1. AlPSe2S2 (space group C2): r²SCAN+rVV10, harmonic (remark: relaxed again to a c axis 19% shorter than its try's) lowest Γ-point optical phonon frequency (r2SCAN, negative if imaginary) 55 cm^-1, highest optical phonon frequency at the Gamma point calculated with r2SCAN without LO/TO splitting 558 cm^-1, r2SCAN minimum phonon frequency ω_min over cell-doubling modes (< 0 if imaginary) 13 cm^-1, largest imaginary phonon frequency (r2SCAN, given as negative, 0 if none) 0 cm^-1, max. phonon freq. (r2SCAN) 574 cm^-1, first moment of the normalized r2SCAN phonon density of states 247 cm^-1